First-principles data

We ran r2SCAN with spin–orbit coupling on C₁₀H₈CdCl₂I₂N₂ (space group P2₁/c, No. 14) and found that its valence spin splitting is 0.00 meV, its valence spin splitting coefficient α is 0.00 eV Å, its conduction spin splitting is 0.00 meV and its conduction spin splitting coefficient α is 0.00 eV Å.
We ran r2SCAN with spin–orbit coupling on CaBaLi₂P₂ (space group P3̄m1, No. 164) and found that its valence spin splitting is 0.00 meV, its valence spin splitting coefficient α is 0.00 eV Å, its conduction spin splitting is 0.00 meV and its conduction spin splitting coefficient α is 0.00 eV Å.
We ran r2SCAN with spin–orbit coupling on SnHgTl₂I₄ (space group C2/m, No. 12) and found that its valence spin splitting is 0.00 meV, its valence spin splitting coefficient α is 0.00 eV Å, its conduction spin splitting is 0.00 meV and its conduction spin splitting coefficient α is 0.00 eV Å.
We ran r2SCAN with spin–orbit coupling on Ca5(BO3)3F (space group Cm) and found that its valence spin splitting is 0.00 meV and its conduction spin splitting is 0.00 meV.